rhombohedral ordered In₀.₄Ga₀.₆As₀.₈Sb₀.₂ (space group R3m) (+2% biaxial strain in the (0001) plane, other dimensions held) was studied in DFT-PBEsol, where its energy difference ΔE with respect to the unstrained lattice equals 8.391 meV atom⁻¹ and its half-trace of the in-plane stress tensor (compression negative) equals 2.466 GPa. trigonal mercury oxide (space group P3₂21) (+1.6% uniaxial strain along [0001]) was studied in r2SCAN+D4, where its energy difference ΔE with respect to the unstrained lattice equals 0.673 meV atom⁻¹ and its uniaxial stress (+ tensile, − compressive) equals 0.839 GPa. Within DFT-PBEsol, orthorhombic barium disilicide (+1.6% biaxial strain in the (010) plane, other dimensions held) is found to have an energy difference ΔE with respect to the unstrained lattice of 3.332 meV atom⁻¹ and a half-trace of the in-plane stress tensor (compression negative) of 1.156 GPa. Within EAM (force field), tetragonal Au₄Al₃ (space group I4/mmm) (+3.6% shear strain between [110] and [001]) (remark: doubtful: it relaxed to a cell whose proportions differ from the given one's by over 8%) is found to have an energy difference ΔE with respect to the unstrained lattice of 2.078 meV atom⁻¹ and a shearing stress (τ) of 1.056 GPa. Within GFN1-xTB (tight binding), pyrite-type SiN₂ (+1.2% biaxial strain in the (001) plane) is found to have an energy difference ΔE with respect to the unstrained lattice of 4.952 meV atom⁻¹ and a half-trace of the in-plane stress tensor (compression negative) of 8.343 GPa. Within r2SCAN+rVV10, monoclinic AlB₃N₄ (space group Cm) (+0.8% uniaxial strain along [100]) is found to have an energy difference ΔE with respect to the unstrained lattice of 0.252 meV atom⁻¹ and a uniaxial stress (+ tensile, − compressive) of 1.646 GPa. Within DFT-PBEsol, monoclinic ordered MgSe₀.₇₅Te₀.₂₅ (space group Cm) (+1% uniaxial strain along [010], other dimensions held) is found to have an energy difference ΔE with respect to the unstrained lattice of 0.518 meV atom⁻¹ and a uniaxial stress (+ tensile, − compressive) of 0.638 GPa. Within r2SCAN+D3(BJ), trigonal Hf₂TiS₆ (space group P3̄m1) (+2% biaxial strain in the (0001) plane, other dimensions held) is found to have an energy difference ΔE with respect to the unstrained lattice of 9.227 meV atom⁻¹ and a half-trace of the in-plane stress tensor (compression negative) of 3.333 GPa. Within DFT (LDA), chalcopyrite zinc tin phosphide (-0.8% uniaxial strain along [001]) is found to have an energy difference ΔE with respect to the unstrained lattice of 0.357 meV atom⁻¹ and a uniaxial stress (+ tensile, − compressive) of -0.648 GPa. Within DFT (LDA), monoclinic AuTlBr₄ (space group C2/m) (-0.75% biaxial strain in the (010) plane) is found to have an energy difference ΔE with respect to the unstrained lattice of 0.395 meV atom⁻¹ and a half-trace of the in-plane stress tensor (compression negative) of -0.293 GPa. trigonal GaAl₂NP₂ (space group P3m1) (+1% biaxial strain in the (0001) plane) was studied in DFT (r2SCAN), where its energy difference ΔE with respect to the unstrained lattice equals 2.300 meV atom⁻¹ and its half-trace of the in-plane stress tensor (compression negative) equals 2.217 GPa. BaIrSiO6 (space group P312) (-2% uniaxial strain along [11-20]) was studied in DFT-PBEsol (remark: doubtful), where its energy difference ΔE with respect to the unstrained lattice equals 1.840 meV atom⁻¹ and its uniaxial stress (+ tensile, − compressive) equals -2.186 GPa. monoclinic InAl₇N₅AsP₂ (space group Pm) (+2% uniaxial strain along [010], other dimensions held) was studied in r2SCAN+D3(BJ)+SOC, where its energy difference ΔE with respect to the unstrained lattice equals 3.855 meV atom⁻¹ and its uniaxial stress (+ tensile, − compressive) equals 4.384 GPa. tetragonal MgIn₂GeN₄ (space group I4̄2m) (-1.5% biaxial strain in the (100) plane, other dimensions held) was studied in DFT-PBEsol, where its energy difference ΔE with respect to the unstrained lattice equals 6.142 meV atom⁻¹ and its half-trace of the in-plane stress tensor (compression negative) equals -4.991 GPa. trigonal Ca₂In₂S₅ (space group P3̄m1) (+0.8% biaxial strain in the (0001) plane) was studied in r2SCAN+D3(BJ), where its energy difference ΔE with respect to the unstrained lattice equals 0.973 meV atom⁻¹ and its half-trace of the in-plane stress tensor (compression negative) equals 0.777 GPa. Within r2SCAN+D3(BJ), InBiO4 (space group Cmmm) (-0.75% biaxial strain in the (001) plane) is found to have an energy difference ΔE with respect to the unstrained lattice of 1.118 meV atom⁻¹ and a half-trace of the in-plane stress tensor (compression negative) of -1.814 GPa. Within PBEsol+D3(BJ)+U, chalcopyrite CuAlS2 (space group I-42d) (+1% uniaxial strain along [001]) is found to have an energy difference ΔE with respect to the unstrained lattice of 0.298 meV atom⁻¹ and a uniaxial stress (+ tensile, − compressive) of 0.573 GPa. orthorhombic PNO (space group I2₁2₁2₁) (-2% biaxial strain in the (010) plane) was studied in PET-MAD-S 1.6 (machine-learned potential), where its energy difference ΔE with respect to the unstrained lattice equals 5.867 meV atom⁻¹ and its half-trace of the in-plane stress tensor (compression negative) equals -3.983 GPa. rhombohedral PbSnTe₂ (space group R3m) (+2.4% uniaxial strain along [1-100]) was studied in r2SCAN+rVV10, where its energy difference ΔE with respect to the unstrained lattice equals 2.335 meV atom⁻¹ and its uniaxial stress (+ tensile, − compressive) equals 0.920 GPa. trigonal In₂AlAsSb₂ (space group P3m1) (+2% biaxial strain in the (0001) plane, other dimensions held) was studied in PET-OMat-S (machine-learned potential), where its energy difference ΔE with respect to the unstrained lattice equals 7.908 meV atom⁻¹ and its half-trace of the in-plane stress tensor (compression negative) equals 1.889 GPa. monoclinic Sr₂Ca₄TeSe₅ (space group C2) (+1.12% shear strain between [100] and [010]) was studied in SevenNet-l3i5+D3(BJ) (machine-learned potential), where its energy difference ΔE with respect to the unstrained lattice equals 0.271 meV atom⁻¹ and its shearing stress (τ) equals 0.278 GPa. Hf2S (space group P63/mmc) (+1.2% uniaxial strain along [11-20]) was studied in SevenNet-l3i5 (machine-learned potential), where its energy difference ΔE with respect to the unstrained lattice equals 1.064 meV atom⁻¹ and its uniaxial stress (+ tensile, − compressive) equals 1.457 GPa. tetragonal BAl₄As₄Sb (space group I4̄m2) (+4.5% shear strain between [100] and [001]) was studied in vdW-DF2, where its energy difference ΔE with respect to the unstrained lattice equals 6.665 meV atom⁻¹ and its shearing stress (τ) equals 1.972 GPa. Within SevenNet-l3i5 (machine-learned potential), B19 TiPd (+3.38% shear strain between [001] and [100]) is found to have an energy difference ΔE with respect to the unstrained lattice of 0.482 meV atom⁻¹ and a shearing stress (τ) of 0.288 GPa. 1T-HfSe2 (space group P-3m1) (+5.4% shear strain between [1-100] and [11-20]) was studied in r2SCAN+rVV10, where its energy difference ΔE with respect to the unstrained lattice equals 11.77 meV atom⁻¹ and its shearing stress (τ) equals 2.765 GPa. Within DFT-PBEsol, CdHgZn2Se4 (space group P3m1) (+6.75% shear strain between [11-20] and [1-100]) is found to have an energy difference ΔE with respect to the unstrained lattice of 6.344 meV atom⁻¹ and a shearing stress (τ) of 1.176 GPa. orthorhombic lanthanum diselenide (space group Immm) (+0.75% biaxial strain in the (010) plane) was studied in BLYP, where its energy difference ΔE with respect to the unstrained lattice equals 0.797 meV atom⁻¹ and its half-trace of the in-plane stress tensor (compression negative) equals 0.503 GPa. Within r2SCAN+SOC, trigonal SrBi₂S₆ (space group P3̄1m) (-1% uniaxial strain along [1-100]) is found to have an energy difference ΔE with respect to the unstrained lattice of 0.286 meV atom⁻¹ and a uniaxial stress (+ tensile, − compressive) of -0.335 GPa. Within PET-MAD-S 1.6 (machine-learned potential), pyrite-type stannic oxide (space group Pa3̄) (+0.75% shear strain between [110] and [001]) is found to have an energy difference ΔE with respect to the unstrained lattice of 0.228 meV atom⁻¹ and a shearing stress (τ) of 0.907 GPa. hexagonal diamond Si (space group P63/mmc) (+4.5% shear strain between [1-100] and [0001]) was studied in PET-MAD-S 1.6 (machine-learned potential), where its energy difference ΔE with respect to the unstrained lattice equals 5.917 meV atom⁻¹ and its shearing stress (τ) equals 2.128 GPa. Within DFT-PBEsol, monoclinic Sr₃Al₂As₄ (space group C2/c) (+1.5% biaxial strain in the (100) plane, other dimensions held) is found to have an energy difference ΔE with respect to the unstrained lattice of 4.204 meV atom⁻¹ and a half-trace of the in-plane stress tensor (compression negative) of 1.644 GPa. Within SevenNet-l3i5 (machine-learned potential), eta-AuSn₄ (space group Ccce) (-0.8% biaxial strain in the (010) plane) is found to have an energy difference ΔE with respect to the unstrained lattice of 0.293 meV atom⁻¹ and a half-trace of the in-plane stress tensor (compression negative) of -0.223 GPa.